Computed values

PBEsol predicts that diffusion of N along the (10-13)[1-210] symmetric tilt GB in hcp Ru (remark: the same calculation in r2SCAN missed its lab check) has a diffusion barrier of interstitial N along [1-210] of 1.42 eV and a diffusion barrier of interstitial N along [30-3-2] of 2.28 eV. r2SCAN+rVV10 predicts that intragranular diffusion of N in bulk Ir (remark: the same calculation in r2SCAN missed its lab check) has an activation energy for interstitial N migration of 2.28 eV.